Computed values

At the r2SCAN level, Al6MnSi2(10-10) surface (No. 189) (17.7 Å thin film) shows a density of states within about 0.2 eV of the Fermi level of 0.299 states/eV per atom.
According to PBEsol, Ir2Hf2Ca(100) surface (No. 139) (4.4 Å thin film) (remark: doubtful) has a density of states within about 0.2 eV of the Fermi level of 0.924 states/eV per atom.
According to rev-vdW-DF2, FeAs4(001) surface (No. 12) (9.3 Å thin film) has a density of states within about 0.2 eV of the Fermi level of 0.562 states/eV per atom.
According to r²SCAN+D3(BJ), Zn6Pd5(010) surface (No. 12) (12.8 Å thin film) has a density of states within about 0.2 eV of the Fermi level of 0.289 states/eV per atom.
According to HSE06, Ir3Y(100) surface (No. 12) (4.3 Å thin film) has a density of states within about 0.2 eV of the Fermi level of 0.710 states/eV per atom.
At the PBEsol level, RhRu5(11-20) surface (No. 187) (5.4 Å thin film) shows a density of states within about 0.2 eV of the Fermi level of 1.469 states/eV per atom.
According to PBEsol, Ir5VNb4(110) surface (No. 123) (6.0 Å thin film) has a density of states within about 0.2 eV of the Fermi level of 1.039 states/eV per atom.
At the LDA (VWN) level, Pd6MnV2 (No. 12) shows a density of states within about 0.2 eV of the Fermi level of 0.958 states/eV per atom, a spin polarisation near the Fermi level of -17.42 % and a largest spin moment on one atom of 3.559 μB.
At the MS-PBEl level, a thin (100)-oriented layer of AlMn (thickness ≈ 8 Å, indices referred to the ordered cell, Sn substituted for the outermost Al) shows a density of states within about 0.2 eV of the Fermi level of 0.607 states/eV per atom, a spin polarisation near the Fermi level of -20.44 % and a largest spin moment on one atom of 2.821 μB.
According to HSE12s, monoclinic TiNi(001) surface (13.9 Å thin film) has a density of states within about 0.2 eV of the Fermi level of 0.403 states/eV per atom.
According to r²SCAN+SOC, the (010) surface of HfZr4CN4 (Imm2) (4.6 Å film) (remark: doubtful) has a density of states within about 0.2 eV of the Fermi level of 0.422 states/eV per atom.
At the PBEsol level, a thin (110)-oriented layer of Al3Rh2Ti (thickness ≈ 8 Å, indices referred to the ordered cell, Co substituted for the outermost Al) shows a density of states within about 0.2 eV of the Fermi level of 1.103 states/eV per atom, a spin polarisation near the Fermi level of -19.23 % and a largest spin moment on one atom of 1.969 μB.
At the OFR2 level, Ag2Ti(10-11) surface (No. 191) (6.7 Å thin film) shows a density of states within about 0.2 eV of the Fermi level of 0.946 states/eV per atom.
According to rVV10+SOC, GeTiTe3 (No. 148) has a density of states within about 0.2 eV of the Fermi level of 0.668 states/eV per atom, a largest spin moment on one atom of 0.191 μB and a largest orbital moment on one atom, in size of 0.009 μB.
At the LDA level, Zn3Rh4Sb(100) surface (No. 139) (6.5 Å thin film) shows a density of states within about 0.2 eV of the Fermi level of 0.593 states/eV per atom.
According to r2SCAN, a thin (100)-oriented layer of GaScY (thickness ≈ 8 Å, indices referred to the ordered cell, In substituted for the outermost Ga) has a density of states within about 0.2 eV of the Fermi level of 1.499 states/eV per atom.
According to r²SCAN+SOC, the (110) surface of Ti5Te4 (I4/m) (7.1 Å film) has a density of states within about 0.2 eV of the Fermi level of 0.723 states/eV per atom.
At the PBEsol level, SnCu4Au4(001) surface (No. 87) (8.7 Å thin film) (remark: doubtful) shows a density of states within about 0.2 eV of the Fermi level of 0.343 states/eV per atom.
According to LDA, AgTi2(100) surface (No. 139) (4.4 Å thin film) has a density of states within about 0.2 eV of the Fermi level of 1.864 states/eV per atom.
At the HISS level, ordered CoSn0.5Ge0.5(001) surface (No. 14) (5.4 Å thin film) shows a density of states within about 0.2 eV of the Fermi level of 0.184 states/eV per atom, a spin polarisation near the Fermi level of 60.64 % and a largest spin moment on one atom of 1.985 μB.
According to vdW-DF-cx, AgPdSc(010) surface (No. 63) (13.7 Å thin film) has a density of states within about 0.2 eV of the Fermi level of 0.684 states/eV per atom.
At the r2SCAN level, Pd3La3Ge (No. 44) shows a density of states within about 0.2 eV of the Fermi level of 0.546 states/eV per atom.
According to r2SCAN, InCu2Ba(10-10) surface (No. 194) (3.9 Å thin film) (remark: doubtful) has a density of states within about 0.2 eV of the Fermi level of 0.676 states/eV per atom.
According to PBEsol, a thin (101)-oriented layer of ZnMo2Ti3 (film thickness ~9 Å, {310}-oriented with respect to the parent cubic axes) has a density of states within about 0.2 eV of the Fermi level of 1.132 states/eV per atom.